Simulation summary

| crystal | space group | system | functional | remark | surface energy per unit area [J/m²] |
|---|---|---|---|---|---|
| V7W6 | R-3m | (10-11) slab, t_film = 12.6 Å | DFT (PBEsol) | - | 3.26 |
| Sc2SnN | P63/mmc | (11-20) slab, t_film = 8.2 Å | optB88-vdW | doubtful: it includes the strain energy of another functional's geometry | 1.55 |
| CaAs | P-62m | (10-10) slab, t_film = 18.0 Å | PET-OMat-S (machine-learned potential) | - | 0.80 |
| tetragonal Cr2B | - | (101) slab, t_film = 6.5 Å | MACE-MPA-0 (machine-learned potential) | - | 3.21 |
| CaIrGaAl | R3m | (11-20) surface, 17.1 Å film | DFT (PBEsol) | - | 1.37 |
| TiCoNiZn | F-43m | (110) surface, 8.1 Å film | SevenNet-l3i5 (machine-learned potential) | - | 1.46 |
| Ra2YMoO6 | Fm-3m | (110) surface, 8.9 Å film | HSE06 hybrid DFT | doubtful: it includes the strain energy of another functional's geometry | 1.07 |
| TiSi2C3 | P3m1 | (11-20) slab, t_film = 4.7 Å | PET-MAD-S 1.6+D3(BJ) (machine-learned potential) | - | 2.70 |